Calculated properties

compound  space group  theory  volume per atom [A^3/atom]
Tl2Sc2PaS6  C2/m  r²SCAN+rVV10  26.1
K3SnSb3  Cm  r²SCAN+rVV10  37.3
RaPuCl6  R-3  r²SCAN+U  34.2
Ca2Rh5ZnB2  P4/mbm  DFT-r2SCAN  13.8
NdCu2Si2  I4/mmm  DFT-r2SCAN  16.4
Sc3Ni8Sn  P3m1  DFT-r2SCAN  13.4
Rh3IrZn  C2/m  DFT-r2SCAN  13.8
Y2PdZn5  Cmcm  DFT-r2SCAN  18.5